| crystal | space group | system | functional | remark | surface energy [J/m²] |
|---|---|---|---|---|---|
| CdLiBO3 | P-1, No. 2 | (001) surface plane, thickness t = 11.0 Å | rVV10 | doubtful: it includes the strain energy of another functional's geometry | 0.50 |
| NbSr2O4 | I4/mmm, No. 139 | (100) surface plane, thickness t = 4.0 Å | HSEsol | doubtful: it includes the strain energy of another functional's geometry | 0.89 |
| Sc4Rh2CuZn | R-3m | (10-10) surface, 3.9 Å film | HSE | doubtful: it includes the strain energy of another functional's geometry | 1.49 |
| Sc2Cu2Sn | Cmmm | (100) surface, 8.3 Å film | r2SCAN+SOC | - | 1.66 |
| SnRhIrLaP | P4/nmm, No. 129 | (100) surface plane, thickness t = 4.1 Å | r²SCAN | - | 1.07 |
| BiSn2Ga2 | P4/mbm, No. 127 | (100) surface plane, thickness t = 4.3 Å | PET-OMat-S (machine-learned potential) | - | 0.40 |
| CaPd2GaGe | P4/nmm | (100) surface, 8.3 Å film | HSE | doubtful: it includes the strain energy of another functional's geometry | 1.01 |
| CdTl2GeS4 | I-42m, No. 121 | (100) surface plane, thickness t = 3.8 Å | PET-MAD-S 1.6 (machine-learned potential) | - | 0.28 |
| hexagonal VB2 | - | (10-11) surface plane, thickness t = 3.9 Å | LDA | doubtful: it includes the strain energy of another functional's geometry | 3.00 |
| Zr2MgAs2 | P4/mbm, No. 127 | (100) surface plane, thickness t = 14.6 Å | GGA-PBEsol | - | 1.60 |
| PdCu | R-3m | (11-20) surface, 9.4 Å film | r²SCAN | - | 1.75 |
| CuPtZr4 | I422, No. 97 | (100) surface plane, thickness t = 10.0 Å | HSE | doubtful: it includes the strain energy of another functional's geometry | 1.89 |
| Ga2InAs2Sb | I-4m2, No. 119 | (100) surface plane, thickness t = 6.3 Å | r2SCAN+SOC | doubtful: it includes the strain energy of another functional's geometry | 0.62 |
| ordered LaNiGe0.5Si0.5 | P-6m2, No. 187 | (11-20) surface plane, thickness t = 4.1 Å | MACE-MPA-0 (machine-learned potential) | - | 1.14 |
| W3TaN4 | P-6m2, No. 187 | (11-20) surface plane, thickness t = 5.7 Å | r²SCAN | - | 2.09 |
| Pd2SrP4 | I4/mmm, No. 139 | (100) surface plane, thickness t = 13.8 Å | LDA | doubtful: it includes the strain energy of another functional's geometry | 0.74 |
| AgW7 | Cmmm, No. 65 | (100) surface plane, thickness t = 7.9 Å | PET-MAD-S 1.6 (machine-learned potential) | - | 3.61 |
| PbMg2S3 | P-3m1, No. 164 | (11-20) surface plane, thickness t = 5.7 Å | HSE | - | 0.77 |
| L12 InPt3 | - | (111) surface plane, thickness t = 6.9 Å | r2SCAN+D3(BJ)+SOC | - | 1.88 |
| Ru5Nb | Cmmm, No. 65 | (100) surface plane, thickness t = 7.6 Å | vdW-DF3-opt1 | doubtful: it includes the strain energy of another functional's geometry | 3.28 |
| ordered Ga0.6Al0.4P0.2Sb0.8 | R3m, No. 160 | (11-20) surface plane, thickness t = 8.5 Å | AM05 | doubtful: it includes the strain energy of another functional's geometry | 0.51 |
| Pd2Au4In3 | C2/c | (001) surface, 5.1 Å film | PET-OMat-S (machine-learned potential) | - | 0.58 |
| Cu4Pt3 | C2/m, No. 12 | (001) surface plane, thickness t = 12.2 Å | HSE | doubtful: it includes the strain energy of another functional's geometry | 1.83 |
| Ba2Ag2AsSb | P-6m2 | (11-20) surface, 7.0 Å film | HSE | doubtful: it includes the strain energy of another functional's geometry | 0.72 |
| Sc2S | P4/nmm, No. 129 | (101) surface plane, thickness t = 10.1 Å | HSE | doubtful: it includes the strain energy of another functional's geometry | 1.32 |
| Zn2CdSTe2 | Imm2, No. 44 | (010) surface plane, thickness t = 12.8 Å | HSE | - | 0.30 |
| Ta3W2Mo3 | Immm | (100) surface, 6.4 Å film | EAM (force field) | - | 2.62 |
| ordered Ba0.5Ca0.5As | P-6m2, No. 187 | (11-20) surface plane, thickness t = 14.2 Å | HSE | - | 0.78 |
| TiVO4 | C2/m | (001) surface, 6.2 Å film | AM05 | doubtful: it includes the strain energy of another functional's geometry | 0.67 |
| Ag4Al5 | P-1 | (100) surface, 12.1 Å film | GGA-PBEsol | - | 1.14 |
| GaZr2N | R3m, No. 160 | (11-20) surface plane, thickness t = 4.8 Å | LDA | doubtful: it includes the strain energy of another functional's geometry | 2.01 |
| Ni2CoVSi5 | Imm2, No. 44 | (010) surface plane, thickness t = 7.6 Å | r²SCAN | - | 1.83 |